r²SCAN+SOC run on hexagonal As3 Rh6 Sb1 Sr1 [No. 187] finished: electronic density of states near the Fermi level (within about 0.4 eV) = 0.487 states/eV per atom
HSE06 run on tetragonal Pt6 Sn1 Ti1 [No. 123], Pb-on-Sn substitution (Pb(Sn)), on 1 of 4 sublattice sites finished: electronic density of states near the Fermi level (within about 0.4 eV) = 0.267 states/eV per atom
optB88-vdW run on cubic Cr1 Fr1 N2 [No. 227], Ta-on-Cr substitution (Ta(Cr)), on 1 of 8 sublattice sites finished: electronic density of states near the Fermi level (within about 0.4 eV) = 0.429 states/eV per atom
mBEEF run on cubic Al1 Cr3 [No. 223] finished: electronic density of states near the Fermi level (within about 0.4 eV) = 0.647 states/eV per atom
r²SCAN+rVV10 run on orthorhombic Al3 Ta5 [No. 65] finished: electronic density of states near the Fermi level (within about 0.4 eV) = 0.554 states/eV per atom
r2SCAN run on NiAl3 [Pnma], Pb substituting for Al (3-fold site), 1 in 24 finished: electronic density of states near the Fermi level (within about 0.4 eV) = 0.268 states/eV per atom
LDA run on Y6In2CO [Fm-3m], neutral In interstitial, 30-atom cell finished: electronic density of states near the Fermi level (within about 0.4 eV) = 0.483 states/eV per atom
HSEsol run on rhombohedral Cu6 Ta7 [No. 166], Zr-on-Ta substitution (Zr(Ta)) (12-fold site), on 1 of 28 sublattice sites finished: electronic density of states near the Fermi level (within about 0.4 eV) = 0.541 states/eV per atom
HSE12s run on MgLaZn2In [I-4m2], neutral La-on-In antisite, 25-atom cell finished: electronic density of states near the Fermi level (within about 0.4 eV) = 0.429 states/eV per atom
BLYP run on tetragonal Co2 Cu1 Hf3 [No. 123], Cd-on-Cu substitution (Cd(Cu)), on 1 of 4 sublattice sites finished: electronic density of states near the Fermi level (within about 0.4 eV) = 0.959 states/eV per atom, spin polarization near the Fermi level = -0.78 %, M_tot per cell = 3.503 Bohr magnetons, maximum local spin moment = 0.776 Bohr magnetons
r²SCAN+rVV10 run on B1 indium arsenide, Ag-on-In substitution (Ag(In)), on 1 of 16 sublattice sites finished: electronic density of states near the Fermi level (within about 0.4 eV) = 0.477 states/eV per atom
PBEsol run on MgZr3 [Pmmn], neutral Mg vacancy, 32-atom cell finished: electronic density of states near the Fermi level (within about 0.4 eV) = 1.137 states/eV per atom
PBEsol run on MnP-type platinum silicide, Re-on-Pt substitution (Re(Pt)), on 1 of 16 sublattice sites finished: electronic density of states near the Fermi level (within about 0.4 eV) = 0.246 states/eV per atom
rev-vdW-DF2 run on tetragonal Rh1 Ti2 [No. 139] finished: electronic density of states near the Fermi level (within about 0.4 eV) = 0.642 states/eV per atom
PBEsol run on rhombohedral Ba1 Ga4 Pd2 Pt1 [No. 166] finished: electronic density of states near the Fermi level (within about 0.4 eV) = 0.394 states/eV per atom
r²SCAN+SOC run on orthorhombic Ge2 Ir1 Ni1 [No. 26], neutral Ge vacancy (V(Ge)) (next to 2 Ge, 2 Ir and 4 Ni), 32 atoms per supercell finished: electronic density of states near the Fermi level (within about 0.4 eV) = 0.413 states/eV per atom
r2SCAN run on tetragonal Te3 Tl5 [No. 140], neutral Tl on the Te site (Tl(Te)) (8-fold site), 32 atoms per supercell finished: electronic density of states near the Fermi level (within about 0.4 eV) = 0.175 states/eV per atom
PBEsol run on Ca4AuAg2 [R-3m], neutral C interstitial, 28-atom cell finished: electronic density of states near the Fermi level (within about 0.4 eV) = 0.621 states/eV per atom
PBEsol run on cubic Hf3 N1 Zn3 [No. 227], B-on-N substitution (B(N)), on 1 of 4 sublattice sites finished: electronic density of states near the Fermi level (within about 0.4 eV) = 0.552 states/eV per atom
r2SCAN run on V8Rh [I4/mmm], neutral V vacancy (next to 2 Rh and 6 V), 27-atom cell finished: electronic density of states near the Fermi level (within about 0.4 eV) = 1.182 states/eV per atom
r²SCAN-L run on orthorhombic Mo1 V11 [No. 71] finished: electronic density of states near the Fermi level (within about 0.4 eV) = 1.555 states/eV per atom
mBEEF run on hexagonal Cu3 Ga2 Mg1 [No. 194] finished: electronic density of states near the Fermi level (within about 0.4 eV) = 0.273 states/eV per atom
LDA run on Sc4FeTe [C2/c] finished: electronic density of states near the Fermi level (within about 0.4 eV) = 0.944 states/eV per atom
BEEF-vdW run on CaMg8Pd4 [C2/m], Zr substituting for Ca, 1 in 4 finished: electronic density of states near the Fermi level (within about 0.4 eV) = 0.468 states/eV per atom